DFT results

Within r²SCAN, LaBS$_{3}$ (Pna2$_{1}$, No. 33) is found to have a volume per atom of 21.3 Å³ per atom. Within r2SCAN+rVV10, Zn2Be8Se7S3 (P1) is found to have an incompressibility of 83 GPa.